Computed values

At the rev-vdW-DF2 level, the Rh_4 cluster on α-cristobalite SiO2(101) with 4.9 Si-CH3 groups per nm² (most favorable adsorption geometry found, cluster unreacted with the surface) (remark: the same calculation in r2SCAN+rVV10 missed its lab check; rests on an intact structure that is metastable against reacting with the surface) shows an energy per atom relative to the bulk metal of 2.93 eV, a cohesive energy per atom of the adsorbed cluster, including its bonding to the surface, vs. free atoms (positive = bound) of 3.18 eV and an energy cost of dividing into two surface-bound clusters with 2 and 2 atoms of 4.12 eV.
At the HSE06 ΔSCF level, a Hf atom (bonded to 6 O at 1.91 to 2.27 Å; 2.2 Å into the amorphous HfO2 from the interface) in a stack of a-HfO2 on a-Al2O3 (remark: atoms' shifts narrowly missed their lab check; one small model of the interface; the frozen core made Hf's shifts 21% too large in test molecules) shows a Hf 4f core-level shift with respect to the mean binding energy in the a-HfO2 interior of -0.05 eV.
At the DD-RSH-CAM level, interstitial W in zinc-blende GaP (space group F-43m) (remark: a lower state may be missing; this method missed its lab check) shows a most positive stable charge of 2 e and a minimum stable charge q_min of 0.00 e.
At the PBE0-D4//rev-vdW-DF2 level, the sublimation Cu2(C10H22N3)2(s) → Cu2(C10H22N3)2(g) (C10H22N3 has SMILES CC(C)N=C([N-]C(C)C)NC(C)C) (molecular crystal, space group C2/c, Z = 2 in the primitive cell) (remark: the same calculation in rev-vdW-DF2 missed its lab check on differences between like compounds) shows an E_sub (no ZPE or thermal corrections) of 123.7 kJ/mol, a molar enthalpy of sublimation at T = 298 K, taken as the electronic sublimation energy minus 2RT of 118.7 kJ/mol and a D4 dispersion contribution to the static sublimation energy of 152.9 kJ/mol.
At the LAK ΔSCF on r2SCAN geometries level, a hydroxyl's O at an O vacancy holding two H (charge +2) in amorphous In-Ga-Zn-O (In:Ga:Zn = 1:3:2) (remark: a learned potential made the glass; without the cell's charged background, about 0.2 eV higher per unit of positive charge; some sites include a lasting rearrangement of the glass) shows a mean shift in O 1s core-electron binding energy (ΔCEBE) across 6 sites, measured from the oxygen average in the defect-free film of 1.79 eV, a minimum ΔEB(O 1s) over 6 sites, referenced to the mean for O in the defect-free film of 1.17 eV and an Eb(O 1s, highest of 6 sites) − Eb(O 1s, defect-free film mean) of 2.46 eV.
According to ωB97M(2)//PBE0-D3(BJ), the gas-phase reaction [In(vinyl)Cl2]2 → 2 In(vinyl)Cl2 (remark: not checked against measurements) has a Δ_dissH(298 K) of 126.6 kJ/mol.
According to RPBE//rev-vdW-DF2, Zn–Cl bond cleavage in adsorbed ZnCl on Mo(110), leaving Zn* and Cl* has an intrinsic activation energy of the surface step, from the adsorbed reactant of 0.05 eV.
According to harmonic transition-state theory on optB88-vdW//rev-vdW-DF2, the reaction SiCl2CH3* → CH3* + SiCl2* on Si-terminated PtSi(011) (axes b < a < c) (remark: the same calculation in rev-vdW-DF2 missed its lab check on barriers) has a log10 of the rate constant of the forward reaction in s⁻¹ at 200 °C of -2.7, a log10 of the rate constant of the forward reaction in s⁻¹ at 300 °C of -0.1, a log10 of the rate constant of the forward reaction in s⁻¹ at 400 °C of 1.8 and a log10(k_rev/s⁻¹) at 300 °C, per site at unit coverages of -2.0.